First-principles data

crystal & space group & case & functional & Au magnetic moment [Bohr magnetons] \\
\hline
Ni (nickel) & Fm3̄m, No. 225 & gold as a solute on the (111) face, surface: unreconstructed (557), step type: A, terrace width: 12.0 Å, step length per Au: 7.3 Å, substitution site: step-foot Ni (top layer) & GGA-PBEsol & 0.0 \\